First-principles data

## SnSi11 (#156), P at the Si position (site 7 of 11), 1 out of 44
DFT-PBEsol results
remark: doubtful: it includes the strain energy of another functional's geometry
substitution energy: 0.2 eV